First-principles data

[r2SCAN+rVV10] C11H10F3IN2O3S (P-1): mean Bader charge (F) = -0.68 e
[r2SCAN] cubic In2Ni6Sc3 (Im-3m): mean Bader charge (Sc) = 1.42 e, mean Bader charge (Ni) = -0.55 e, mean Bader charge (In) = -0.46 e
[r2SCAN+rVV10] orthorhombic C7H7CuINO (P212121): mean Bader charge (N) = -1.31 e, mean Bader charge (H) = 0.08 e, mean Bader charge (Cu) = 0.46 e, mean Bader charge (C) = 0.27 e, mean Bader charge (O) = -1.19 e, mean Bader charge (I) = -0.45 e
[r2SCAN+rVV10] monoclinic AgI3KRb (P21/m): mean Bader charge (Rb) = 0.83 e, mean Bader charge (K) = 0.82 e, mean Bader charge (Ag) = 0.30 e, mean Bader charge (I) = -0.65 e
[r2SCAN] tetragonal GaIn2Y (P4/mmm): mean Bader charge (Y) = 1.48 e, mean Bader charge (In) = -0.41 e, mean Bader charge (Ga) = -0.66 e
[r2SCAN+rVV10] monoclinic C6H4BrCu2N5 (Cc): mean Bader charge (Cu) = 0.67 e, mean Bader charge (C) = 0.33 e, mean Bader charge (N) = -0.63 e, mean Bader charge (H) = 0.11 e, mean Bader charge (Br) = -0.62 e
[r2SCAN+rVV10] triclinic C16H11FeNO5S2 (P-1): mean Bader charge (N) = -1.30 e, mean Bader charge (H) = 0.08 e, mean Bader charge (Fe) = 0.85 e, mean Bader charge (C) = 0.32 e, mean Bader charge (O) = -1.19 e, mean Bader charge (S) = 0.18 e
[r2SCAN+rVV10] rhombohedral CdS (R3m): mean Bader charge (Cd) = 0.94 e, mean Bader charge (S) = -0.94 e
[r2SCAN] cubic AcN3U (Pm-3m): mean Bader charge (Ac) = 2.14 e, mean Bader charge (U) = 2.52 e, mean Bader charge (N) = -1.55 e
[r2SCAN] PrZn3 (Pnma): mean Bader charge (Pr) = 1.38 e, mean Bader charge (Zn) = -0.46 e
[r2SCAN] MgGeP (R-3m): mean Bader charge (Mg) = 1.62 e, mean Bader charge (Ge) = 0.21 e, mean Bader charge (P) = -1.83 e
[r2SCAN] Ca6Ge2N (P21/c): mean Bader charge (Ca) = 1.30 e, mean Bader charge (Ge) = -2.61 e, mean Bader charge (N) = -2.05 e